DFT results

Q: What does HSE06 give for the Zr-Ge pair (ZrAl–GeAl) in wurtzite AlN (charge -1, spin 1/2, about Cs symmetry, nucleus: Al with 4 N at 1.87 to 1.90 Å, 3.01 Å from the atom with the most spin, mean of 2 alike) (remark: the isotropic part lacks core polarization)?
A: The ²⁷Al isotropic hyperfine coupling constant is 6.85 MHz and the ²⁷Al dipolar hyperfine coupling b (A_∥ = a_iso + 2b) is 0.90 MHz.

Q: What does PBEsol on HSE06 geometries give for the vacancy-La pair (VO–LaAl) in sapphire (Al2O3) (charge +1, spin 1/2, about C1 symmetry, nucleus: Al with 5 O at 1.81 to 1.96 Å, with the most spin) (remark: the isotropic part lacks core polarization)?
A: The ²⁷Al isotropic hyperfine coupling constant is 250 MHz and the ²⁷Al dipolar hyperfine coupling b (A_∥ = a_iso + 2b) is 17.6 MHz.